In2PAs (P-4m2), +3% shear strain between [110] and [001] by GGA-PBE (remark: doubtful: the gap is so narrow that the bands may be crossed or inverted) → calculated lowest direct band-gap energy E_dir 0.037 eV
tetragonal IrTiSr2S6 (I4/m), at 6 GPa by GGA-PBE → cell parameter a 6.164 angstrom, c 10.29 angstrom, crystal density 5.161 g/cc, mean nearest-neighbour distance 2.465 angstrom, smallest first-neighbour distance of iridium 2.326 angstrom, first-shell Ir bond distance (max.) 2.482 angstrom